Calculated properties

r2SCAN+rVV10 gives a Pca2_1 Hf0.5Zr0.5O2(001) ferroelectric capacitor with Si-terminated CoSi2(001) electrodes under short-circuit boundary conditions (ordered-alloy film of 4 cation layers, fluorite-structure CoSi2 strained to the film lattice, monodomain with sharp interfaces, polarization relative to the cubic fluorite phase) (remark: not checked against measurements; the electrode is strained by up to 5.1%; rough, as the film has no bulk-like middle) a bulk-normalized out-of-plane polarization at the film's midplane of 99 %.

r²SCAN predicts that an In atom (bonded to 6 O; 3.02 Å from the defect) at interstitial H (charge +1; as a hydroxyl; nearest metals Ga at 2.5 Å, Ga at 2.6 Å, In at 2.7 Å, In at 3.0 Å and In at 3.0 Å) in amorphous indium-gallium oxide (1:1 In:Ga) (remark: such values missed their lab check, which had only other elements; a learned potential made the glass) has a ¹¹⁵In NMR quadrupolar coupling parameter C_Q of 333 MHz and an electric-field-gradient (EFG) asymmetry η of 0.73.

optB88-vdW//rev-vdW-DF2 predicts that the reaction SiF2CH3* → CH3* + SiF2* on Si-terminated PtSi(011) (axes b < a < c) (remark: the same calculation in rev-vdW-DF2 missed its lab check) has an E_a from the adsorbed reactant of 1.36 eV.

a collision-limit estimate on ωB97M(2)//PBE0-D3(BJ) predicts that the gas-phase reaction TiPh(OMe)3 → Ti(OMe)3 + Ph (remark: not checked against measurements) has a log10(k∞,max/s⁻¹) at 200 °C of -11.2, a log10(k∞,max/s⁻¹) at 300 °C of -5.6 and a log10(k∞,max/s⁻¹) at 400 °C of -1.7.

rev-vdW-DF2 predicts that SiH2N(C(CH3)(NCH3))(CH3)/Ir(111) (remark: this method missed its lab check) has a reaction energy of formation from gaseous CH4, NH3, SiH4 and H2 of 1.15 eV.

LC-ωPBE-D3(BJ)/SMD//B3LYP-D4 predicts that the hydrolytic cleavage in water, aided by H3PO4, of the silicon–fluorine bond of fluorinated SiO2 modeled as a Si(OSiH3)3–F cluster (3 additional explicit water molecules, 1 M etchant, associative mechanism) (remark: this method missed its lab check; a structure keeps a stray imaginary mode) has a ΔG(separated reactants → adduct Int2) at 25 °C of 58.0 kJ mol⁻¹.

r2SCAN+rVV10 gives magnesium- and silicon-codoped wurtzite AlN, with 12.5% and 12.5% of cation sites occupied, respectively (zero pressure, one Al36Mg6Si6N48 SQS) a piezoelectrically stiffened longitudinal sound velocity along the c axis of 10.83 km s⁻¹.

r²SCAN gives a Ga atom (bonded to 4 O; 3.59 Å from the defect) at an O vacancy (charge 0; the missing O was bonded to 1 In and 2 Ga; nearest metals Ga at 1.5 Å, Ga at 1.5 Å, In at 2.3 Å, Ga at 2.7 Å and Ga at 3.5 Å) in amorphous In-Ga-Zn oxide (In:Ga:Zn = 2:3:1) (remark: such values missed their lab check; a learned potential made the glass) a nuclear quadrupole coupling constant C_Q of ⁷¹Ga of 18.2 MHz and an electric-field-gradient (EFG) asymmetry η of 0.56.

rev-vdW-DF2//r2SCAN+rVV10 gives the reaction Al(CH3)3(g) + NH2* → NH(Al(CH3)2)* + CH4(g) (exchange with a surface group; the two bonds swap partners) at a surface In atom on otherwise H-terminated InN(0001) (0.75 ML H coverage, H on an adjacent In, 1.30 nm² surface cell) (remark: not checked against measurements; other bonds change too; the surface rearranged as it relaxed) an activation barrier from the start of the path of 1.69 eV, a ΔE_TS with reactants at infinite separation as reference of -0.04 eV and an E_b,rev referenced to the adsorbed products of 1.16 eV.

PBE0-D3(BJ)/SMD//B3LYP-D4 gives the aqueous reaction with reactants HF and Si(OH)3(OSiF3) and products SiF4 and Si(OH)4 (1 M undissociated species in pure water, implicit solvent only) (remark: checked against only a few measurements; the continuum hydrates HF too weakly) a Gibbs free energy change for the reaction at 25 °C of -11.0 kJ mol⁻¹.

transition-state theory on optB88-vdW//r2SCAN+rVV10 gives the reaction O-H* + RuCpEt(CO)2 → O-RuEt(CO)2* + CpH (RuCpEt(CO)2 = dicarbonyl(cyclopentadienyl)(ethyl)ruthenium) at a full inhibitor layer of (dimethylamino)trimethylsilane (bound by SiMe3(NMe2) + H* → SiC3H9* + C2H7N; 2.8 per nm²) on amorphous SiO2 with 4.1×10¹⁴ OH/cm² (1.45 nm² slab cell, gas phase at 10 Pa) (remark: not checked against measurements; one patch of a glass that a learned potential made; the separated products may be too high; the slab has a lower form; with estimated vibrations) an Arrhenius desorption energy E_des of the gaseous product, T = 250 °C of 0.58 eV and a log10 k_des (k_des in s⁻¹) for the gaseous product at 250 °C of 11.0.

r2SCAN ΔSCF on r2SCAN+rVV10 geometries gives a surface Zr atom (bonded to 5 O and 2 F; 1.4 Å below the surface's top heavy atom; one of 4 alike) of monoclinic ZrO2(001) after fluorination, with 7.5 F atoms/nm² in bridge sites (remark: its lab check passed, but had no case like this; less sure for a transition metal in a compound) a ΔBE(Zr 3d5/2) vs. the substrate peak of 0.33 eV, an initial-state contribution to the substrate-referenced zirconium 3d5/2 binding-energy shift of 0.04 eV and a ΔBE_final(Zr 3d5/2) vs. substrate peak of 0.29 eV.

optB88-vdW//rev-vdW-DF2 gives SiHBr* → SiH* + Br* on the Si-terminated Mo3Si(110) surface (remark: the same calculation in rev-vdW-DF2 missed its lab check) an E_a from the adsorbed reactant of 0.19 eV.

PBEsol ΔSCF on r2SCAN+rVV10 geometries predicts that a Si atom (in C3H9Si; bonded to 3 C, and to O of the surface) of the adsorbed product of the step SiMe3(NMe2) → SiMe3* + NMe2* on Al2O3(0001) (α phase, clean surface) (surface coverage 0.73 nm⁻²) (remark: its lab check passed, but had no case like this; the product may have lower forms) has a BE(Si 2p3/2) relative to E_vac of the surface prior to adsorption (single-line experimental calibration) of 105.37 eV.

r²SCAN predicts that B on Ga's site at the prismatic stacking fault on (11-20) in hexagonal gallium mononitride (GaN) (P63mc) (1/2[1-101] translation, in the 0 charge state) has a Bader charge of B at the site nearest the fault plane of 2.17 e, a d_min(B–X) at the site nearest the fault plane, X = any neighboring atom of 1.634 Å, a boron Bader net charge away from the fault (bulk-like site) of 2.19 e, a d_NN(B) far from the fault of 1.662 Å and a ΔV_rel at a site remote from the fault plane of -13.3 Å^3.

HSE predicts that Gd incorporated on the Si sublattice in beta-trisilicon tetranitride (P63/m) (remark: not checked against measurements) has a ZPL of the conduction-band-to-defect transition (initial charge state 0) of 4.64 eV, a d_FC (electron capture, initial charge state 0) of 1.66 eV, a luminescence band maximum for radiative capture of an electron by the defect with charge 0 of 2.97 eV and an emission bandwidth at room temperature for electron capture by a center of charge 0 of 0.87 eV.